- alpha-Al2O3, substitutional Os impurity at the Al site (OsAl), charge +2, spin 3/2, about C3 symmetry, nucleus: Al with 6 O at 1.84 to 1.98 Å, 3.52 Å from the atom with the most spin, mean of 3 alike: DD-PBE0 on HSE06 geometries (remark: the sign means little, as η is near 1) quadrupole coupling constant CQ(²⁷Al) 2.57 MHz
- wurtzite AlN (space group #186), complex of a substitutional O impurity at the N site and a substitutional Li impurity at the Al site (ON–LiAl), charge +1, spin 1, about Cs symmetry, nucleus: Al with 4 N at 1.87 to 1.92 Å, 1.92 Å from the atom with the most spin, mean of 2 alike: HSE quadrupole coupling constant CQ(²⁷Al) 6.25 MHz, electric field gradient asymmetry parameter 0.14, Voronoi spin population of the atom 0.002 electrons, s contribution to the site's PAW-sphere spin magnetisation -0.003 electrons, atomic p spin population ρp (PAW sphere) -0.003 electrons, d-projected spin magnetization within the atom's PAW sphere 0.004 electrons